At the B3LYP-D4/C-PCM with no outer waters level, aqueous [InI(H2O)5]²⁺ (octahedral, singlet) shows a bond length d(In-I) of 2.739 angstrom, a shortest In–O(water) distance of 2.242 angstrom and a maximum In–O(water) bond length of 2.255 angstrom.